DFT-r2SCAN predicts that ZrGe2O6 (P-31m) has an average Zr vibrational frequency ωav of 207 cm⁻¹, an average Ge vibrational frequency ωav of 290 cm⁻¹ and an average O vibrational frequency ωav of 492 cm⁻¹.
DFT-r2SCAN gives Ti2Ag (I4/mmm) an average Ti vibrational frequency ωav of 217 cm⁻¹ and an average Ag vibrational frequency ωav of 104 cm⁻¹.
DFT-r2SCAN predicts that NaTl3Cu4Te2O12 (C2/m) has an average Na vibrational frequency ωav of 186 cm⁻¹, an average Tl vibrational frequency ωav of 47 cm⁻¹, an average Cu vibrational frequency ωav of 199 cm⁻¹, an average Te vibrational frequency ωav of 241 cm⁻¹ and an average O vibrational frequency ωav of 425 cm⁻¹.
r2SCAN+rVV10 predicts that Cu2Ga2Te3S (C2) has an average Cu vibrational frequency ωav of 126 cm⁻¹, an average Ga vibrational frequency ωav of 166 cm⁻¹, an average Te vibrational frequency ωav of 122 cm⁻¹ and an average S vibrational frequency ωav of 267 cm⁻¹.
r2SCAN+U gives Cr(SeO3)F (P-1) an average Cr vibrational frequency ωav of 315 cm⁻¹, an average Se vibrational frequency ωav of 260 cm⁻¹, an average O vibrational frequency ωav of 455 cm⁻¹ and an average F vibrational frequency ωav of 301 cm⁻¹.
DFT-r2SCAN predicts that Tm2Cu2O5 (Pna2_1) has an average Tm vibrational frequency ωav of 135 cm⁻¹, an average Cu vibrational frequency ωav of 206 cm⁻¹ and an average O vibrational frequency ωav of 425 cm⁻¹.
DFT-r2SCAN predicts that Na3IrO4 (Cmmm) has an average Na vibrational frequency ωav of 224 cm⁻¹, an average Ir vibrational frequency ωav of 190 cm⁻¹ and an average O vibrational frequency ωav of 446 cm⁻¹.
r2SCAN+U predicts that TaV2O6 (Amm2) has an average Ta vibrational frequency ωav of 156 cm⁻¹, an average V vibrational frequency ωav of 299 cm⁻¹ and an average O vibrational frequency ωav of 447 cm⁻¹.